Task: estimate the GGA-PBEsol result for Si2GeO6 (space group C222) (+2.4% uniaxial strain along [100], other dimensions held) (remark: doubtful).
Answer: energy relative to the unstrained cell 4.507 meV/atom

Q: What does r2SCAN+rVV10 give for LiSr₂ReO₆ (space group P4/mmm, no. 123) (P4/mmm configuration, 67% heteroatomic pairs)?
A: The energy relative to the Fm-3m order is 212.9 meV/atom.

Task: estimate the optB88-vdW result for ilmenite sodium bismuthate(V) (space group R3̄, no. 148).
Answer: mean electron effective mass 0.33 m_e

Q: What does PET-OMAD-S (machine-learned potential) give for HfTi2W3N6 (space group P3m1)?
A: The volume is 10.1 Å³/atom.

Task: estimate the HSE result for HfTiS₄ (space group P2₁/m, no. 11).
Answer: calculated band gap 1.32 eV

Task: estimate the GGA-PBE result for Fe₃Co₂Pt (space group P2/m, no. 10) (+0.75% isotropic strain within the (001) plane).
Answer: volume 12.5 Å³/atom

Q: What does rigid-ion Morse (force field) give for BaSrZr₂O₆ (space group Pmm2, no. 25) (uniaxial strain ∥ [001]: -1.5%) (remark: doubtful)?
A: The volume is 14.4 Å³/atom.

Task: estimate the PET-OMAD-S (machine-learned potential) result for cadmium metaarsenate (space group P3̄1m, no. 162) (+1% isotropic strain within the (0001) plane).
Answer: energy relative to the unstrained cell 2.656 meV/atom and mean in-plane stress, positive in tension 3.724 GPa

Task: estimate the GFN1-xTB (tight binding) result for TaMo₃S₈ (space group Pmm2, no. 25) (uniaxial strain ∥ [001]: -2.4%) (remark: doubtful: it relaxed to a cell whose proportions differ from the given one's by over 8%).
Answer: volume 17.1 Å³/atom

Task: estimate the SevenNet-l3i5 (machine-learned potential) result for InGa₂AlO₆ (space group Cm, no. 8).
Answer: formation energy -1.94 eV/atom

Q: What does r²SCAN give for LaLuAl2O6 (space group P-3m1)?
A: The calculated band gap is 3.82 eV.

Task: estimate the GGA-PBE result for VPtTe₄ (space group P2/m, no. 10).
Answer: density of states within about 0.2 eV of the Fermi level 0.553 states/eV per atom, spin polarisation near the Fermi level 44.33 % and largest spin moment on one atom 2.059 μB

Task: estimate the GGA-PBE result for RuIr₃O₈ (space group R3̄, no. 148) (remark: doubtful).
Answer: density of states within about 0.4 eV of the Fermi level 0.607 states/eV per atom

Task: estimate the r²SCAN result for TiGeSiO₆ (space group P2, no. 3) (-1% isotropic strain within the (001) plane).
Answer: lattice constant a 5.224 Å, lattice constant b 5.871 Å, lattice constant c 5.463 Å, density 2.736 g/cm³, mean distance to the nearest neighbour 1.673 Å and shortest distance from Si to its first shell of neighbours 1.609 Å

Q: What does PBE+rVV10L give for Ru₃Co (space group Imm2, no. 44) (uniaxial strain ∥ [010]: -1.5%)?
A: The volume is 12.8 Å³/atom.

Q: What does PBE+D3(BJ) give for Mo₄SSe₇ (space group Cm, no. 8) (under an applied pressure of 4 GPa) (remark: doubtful)?
A: The mean electron effective mass is 0.46 m_e.

Task: estimate the r2SCAN+rVV10 result for K₂CdF₂Br₂ (space group P4/mmm, no. 123) (same cell size and shape as K₂CdF₂I₂).
Answer: hole mass (harmonic mean over directions) 1.342 m_e

Q: What does PW91 give for MgCuPCl (space group Pmm2) (-0.75% uniaxial strain along [100])?
A: The density of states within about 0.2 eV of the Fermi level is 0.246 states/eV per atom, the mean Fermi velocity is 4.677 10⁵ m/s, the energy relative to the unstrained cell is 0.143 meV/atom and the uniaxial stress, positive in tension is -0.336 GPa.

Q: What does EAM (force field) give for TiMoCu₂ (space group P4mm, no. 99) (remark: doubtful: it relaxed to a cell whose proportions differ from the given one's by over 8%)?
A: The bulk modulus is 127 GPa.

Q: What does r²SCAN give for MgAl2ZrO6 (space group Imm2)?
A: The calculated band gap is 4.11 eV.

Task: estimate the revPBE result for tungstic oxide (space group Cmcm, no. 63) (uniaxial strain ∥ [100]: -3%).
Answer: lowest optical phonon at the zone centre (negative if imaginary) -58.22 cm⁻¹

Task: estimate the GGA-PBEsol result for a 2D sheet of HfNbS₄ (ε_biax = +1% in plane).
Answer: mean distance to the nearest neighbour 2.484 Å, height between the outermost atoms 2.984 Å, shortest distance from Nb to its first shell of neighbours 2.473 Å and longest distance from Nb to its first shell of neighbours 2.483 Å

Task: estimate the PET-OMat-S (machine-learned potential) result for PtCo₃Sn₂Si₂ (space group Pm, no. 6) (remark: without LO-TO splitting).
Answer: highest zone-center phonon frequency 384 cm-1

Task: estimate the GGA-PBEsol result for Rb₂LiMoF₆ (space group Fm3̄m, no. 225).
Answer: density 4.501 g/cm³, mean distance to the nearest neighbour 2.235 Å, lattice constant a 8.302 Å and mean distance from the Rb site to its 12 nearest neighbours 2.935 Å